{"formula": "zincblende GeSi", "case": "tantalum-on-silicon substitution, in the growth environment that most promotes this defect", "xc": "r2SCAN with HSE06 band edges", "remark": "further charges may be stable", "formation energy with Fermi level at valence band top (charge 0) [eV]": 4.97, "formation energy with Fermi level at valence band top (charge -1) [eV]": 5.69, "formation energy with Fermi level at valence band top (charge -2) [eV]": 6.95, "formation energy with Fermi level at valence band top (charge -3) [eV]": 8.55}
{"formula": "Mg6SnO8", "sg": "Fm-3m", "case": "(100) surface, ending in Mg2SnO4 over O and, on the other side, ending in O over Mg4O2", "xc": "r2SCAN", "mean surface energy [J/m²]": 1.04, "filled surface states above valence top [eV]": 0.36, "empty surface states below conduction bottom [eV]": 1.04, "mean tensile surface stress averaged over directions [N/m]": 2.7}
{"formula": "SrAu4Al8Si(103) surface", "sg": "P4mm", "case": "outermost layer half a plane of Al, subsurface Al, Al and Si", "xc": "r2SCAN", "work function [eV]": 4.19}
{"formula": "GeSiS4", "sg": "I-4", "case": "antisite sulfur on the germanium sublattice", "xc": "HSE06", "transition level above valence band (-1/-2) [eV]": 2.58, "transition level below conduction band (-1/-2) [eV]": 1.00}